{"compound": "thermal ALD of CoSi on Co/Si-terminated CoSi(100) from Co(CO)3(NO), then Si2Cl6, then H2", "system": "doses: 10 Pa for 2 s then 100 Pa for 10 s then 100 Pa for 10 s, with 5 s purges", "method": "a mean-field microkinetic model on rev-vdW-DF2 (worse than guessing on published processes)", "remark": "this model missed its lab check; growth from the precursor alone may be false; the model has no sink for the precursor's carbon, so any that stays limits growth; saturation is unsure, as dense layers rebuild the surface; unlimited, CVD-like growth from an endless supply of gas, off the film's composition, with solid SiO2 favoured", "net growth per cycle (GPC) of Co at 300 °C [atoms/nm²]": 34, "net growth per cycle (GPC) of Si at 300 °C [atoms/nm²]": 2.5, "net growth per cycle (GPC) of Co at 400 °C [atoms/nm²]": 34, "net growth per cycle (GPC) of Si at 400 °C [atoms/nm²]": 2.4}
{"compound": "thermal ALD of CoSi2 on Si-terminated CoSi2(111) from Co2(CO)8, then SiH4", "system": "doses: 10 Pa for 2 s then 100 Pa for 10 s, with 5 s purges", "method": "a mean-field microkinetic model on r2SCAN+rVV10//rev-vdW-DF2 (worse than guessing on published processes)", "remark": "this model missed its lab check; growth from the precursor alone may be false; the model has no sink for the precursor's carbon, so any that stays limits growth; no growth of CoSi2, with solid SiC favoured; that may be false, as this functional puts deposition too far uphill", "net growth per cycle (GPC) of Co at 100 °C [atoms/nm²]": 0.00, "net growth per cycle (GPC) of Si at 100 °C [atoms/nm²]": 0.00, "net growth per cycle (GPC) of Co at 200 °C [atoms/nm²]": 0.00, "net growth per cycle (GPC) of Si at 200 °C [atoms/nm²]": 0.00, "net growth per cycle (GPC) of Co at 300 °C [atoms/nm²]": 0.12, "net growth per cycle (GPC) of Si at 300 °C [atoms/nm²]": 0.23}